Simulation summary

| Compound | Symmetry | Functional | Result |
|---|---|---|---|
| TaSe5 | No. 63 | r2SCAN+rVV10 | interband contribution to ε2 at 0.5 eV 44; interband contribution to ε2 at 0.75 eV 32; interband contribution to ε2 at 1 eV 15; interband contribution to ε2 at 1.25 eV 11; interband contribution to ε2 at 1.5 eV 9.2; interband contribution to ε2 at 2 eV 6.2 |
| Ti2AlB6 | No. 191 | r2SCAN | interband contribution to ε2 at 3 eV 13; interband contribution to ε2 at 5 eV 8.6 |
| LaRh2GaGe | I4mm | r2SCAN | interband contribution to ε2 at 0.5 eV 26; interband contribution to ε2 at 0.75 eV 32; interband contribution to ε2 at 1 eV 33; interband contribution to ε2 at 1.25 eV 23; interband contribution to ε2 at 1.5 eV 17; interband contribution to ε2 at 2 eV 14 |
| Pd4AgBi | No. 12 | r2SCAN | interband contribution to ε2 at 3 eV 11; interband contribution to ε2 at 5 eV 6.4 |
| Sc4ZnSnN2 | No. 187 | r2SCAN | interband contribution to ε2 at 0.5 eV 42; interband contribution to ε2 at 0.75 eV 44; interband contribution to ε2 at 1 eV 41; interband contribution to ε2 at 1.25 eV 22; interband contribution to ε2 at 1.5 eV 18; interband contribution to ε2 at 2 eV 12 |
| Pt2IrTe6 | No. 162 | r2SCAN+rVV10 | interband contribution to ε2 at 0.5 eV 8.5; interband contribution to ε2 at 0.75 eV 31; interband contribution to ε2 at 1 eV 35; interband contribution to ε2 at 1.25 eV 31; interband contribution to ε2 at 1.5 eV 26; interband contribution to ε2 at 2 eV 21 |
| BaPd2Sb2 | No. 139 | r2SCAN+rVV10 | interband contribution to ε2 at 3 eV 9.3; interband contribution to ε2 at 5 eV 6.9 |
| MoFeP2 | No. 194 | r2SCAN | interband contribution to ε2 at 0.5 eV 52; interband contribution to ε2 at 0.75 eV 34; interband contribution to ε2 at 1 eV 17; interband contribution to ε2 at 1.25 eV 17; interband contribution to ε2 at 1.5 eV 19; interband contribution to ε2 at 2 eV 16 |
| Pd4SnSb | No. 12 | r2SCAN | interband contribution to ε2 at 3 eV 11; interband contribution to ε2 at 5 eV 7.3 |
| TaPd2Ag | No. 123 | r2SCAN | interband contribution to ε2 at 0.5 eV 80; interband contribution to ε2 at 0.75 eV 43; interband contribution to ε2 at 1 eV 30; interband contribution to ε2 at 1.25 eV 26; interband contribution to ε2 at 1.5 eV 25; interband contribution to ε2 at 2 eV 15 |
| CaLaB12 | No. 225 | r2SCAN | interband contribution to ε2 at 3 eV 7.4; interband contribution to ε2 at 5 eV 8.5 |
| MnFeZn2 | I4/mmm | r2SCAN | interband contribution to ε2 at 0.5 eV 41; interband contribution to ε2 at 0.75 eV 24; interband contribution to ε2 at 1 eV 19; interband contribution to ε2 at 1.25 eV 16; interband contribution to ε2 at 1.5 eV 15; interband contribution to ε2 at 2 eV 14 |
| AgPb2Cl6 | No. 136 | r2SCAN+rVV10 | interband contribution to ε2 at 0.5 eV 7.4; interband contribution to ε2 at 0.75 eV 4.2; interband contribution to ε2 at 1 eV 2.1; interband contribution to ε2 at 1.25 eV 1.0; interband contribution to ε2 at 1.5 eV 1.0; interband contribution to ε2 at 2 eV 0.87 |
| Ca2Pt2Ga3Ge | No. 8 | r2SCAN | interband contribution to ε2 at 0.5 eV 45; interband contribution to ε2 at 0.75 eV 31; interband contribution to ε2 at 1 eV 30; interband contribution to ε2 at 1.25 eV 24; interband contribution to ε2 at 1.5 eV 19; interband contribution to ε2 at 2 eV 15 |
| ZrTa2AlC2 | P63/mmc | r2SCAN | interband contribution to ε2 at 0.5 eV 21; interband contribution to ε2 at 0.75 eV 23; interband contribution to ε2 at 1 eV 22; interband contribution to ε2 at 1.25 eV 22; interband contribution to ε2 at 1.5 eV 26; interband contribution to ε2 at 2 eV 19 |
| MgZn2Al6 | C2/m | r2SCAN | interband contribution to ε2 at 0.5 eV 206; interband contribution to ε2 at 0.75 eV 82; interband contribution to ε2 at 1 eV 40; interband contribution to ε2 at 1.25 eV 28; interband contribution to ε2 at 1.5 eV 25; interband contribution to ε2 at 2 eV 32 |